Task: estimate the rev-vdW-DF2 result for IrH(CO)$_3$* on Ir(111).
Answer: shortest bond from adsorbate Ir to surface Ir 2.63 Å, shortest adsorbate-to-substrate C–Ir bond distance 1.96 Å, shortest adsorbate-to-substrate H–Ir bond distance 1.69 Å, longest Ir-C bond length in the adsorbate 2.17 Å, longest C-O bond length in the adsorbate 1.18 Å and Ir-H bond length of the adsorbed species 1.88 Å